Q: What does DFT (PBEsol) give for NdFeNi4 [P-6m2, No. 187] (-3.6% uniaxial strain along [0001])?
A: The average transverse strain is 1.556 %.

Q: What does DFT (PBEsol) give for low quartz (SiO2) (+1.5% uniaxial strain along [1-100])?
A: The average transverse strain is -0.138 %.

Task: estimate the DFT (PBE) result for KNbS3 [R3m] (+0.75% uniaxial strain along [0001]).
Answer: average transverse strain -0.164 %

Q: What does DFT (PBEsol) give for Ge3Si3N8 [R3] (+0.75% uniaxial strain along [0001])?
A: The average transverse strain is -0.148 %.